First-principles data

Crystal  Symmetry  Method  Remark  Result
ZnTiNb2O8 (zinc titanium niobium oxide)  P2, no. 3  r2SCAN  -  elastic constant (C46) -0.3 GPa
Rb4Ge3B6O17  Cc  r2SCAN  -  elastic constant (C46) 1.8 GPa
La5O2NS4  C2/m, no. 12  r2SCAN  -  elastic constant (C46) 1.6 GPa
Ti2Co3Zn2 intermetallic  R-3m, no. 166  r2SCAN  -  elastic constant (C11) 224 GPa; elastic constant (C12) 78.8 GPa; elastic constant (C13) 70.9 GPa; elastic constant (C33) 239 GPa; elastic constant (C44) 22.3 GPa; elastic constant (C14) 13.7 GPa
SrYCuSeS2  Cmcm, no. 63  r2SCAN  elastically unstable  elastic constant (C44) -16.0 GPa; elastic constant (C55) 33.5 GPa; elastic constant (C66) 41.9 GPa
Ca2LaInTe4 (calcium lanthanum indium telluride)  P2/m, no. 10  r2SCAN+rVV10  -  elastic constant (C46) 13.8 GPa
C3H4FeO5  Pc, no. 7  r2SCAN+U+rVV10  -  elastic constant (C11) 35.3 GPa; elastic constant (C12) 13.7 GPa; elastic constant (C13) 17.4 GPa; elastic constant (C22) 39.4 GPa; elastic constant (C23) 17.1 GPa; elastic constant (C33) 41.4 GPa
TaNb2Sn intermetallic  Ama2, no. 40  r2SCAN  -  elastic constant (C11) 285 GPa; elastic constant (C12) 120 GPa; elastic constant (C13) 124 GPa; elastic constant (C22) 233 GPa; elastic constant (C23) 181 GPa; elastic constant (C33) 233 GPa
GeSi2As3  C2/m, no. 12  r2SCAN+rVV10  -  elastic constant (C44) 26.6 GPa; elastic constant (C55) 20.4 GPa; elastic constant (C66) 28.1 GPa; elastic constant (C15) 13.4 GPa; elastic constant (C25) 7.8 GPa; elastic constant (C35) 22.2 GPa
CuMg2(PO4)2  P-1, no. 2  r2SCAN  -  elastic constant (C45) -6.4 GPa; elastic constant (C46) 6.0 GPa; elastic constant (C56) -2.0 GPa
L12 Pd3Cu  -  r2SCAN  -  elastic constant (C11) 222 GPa; elastic constant (C12) 159 GPa; elastic constant (C44) 75.3 GPa
SrIrPtGe2 (strontium iridium platinum germanide)  P4/nmm, no. 129  r2SCAN  -  elastic constant (C11) 195 GPa; elastic constant (C12) 88.5 GPa; elastic constant (C13) 93.0 GPa; elastic constant (C33) 164 GPa; elastic constant (C44) 60.0 GPa; elastic constant (C66) 58.4 GPa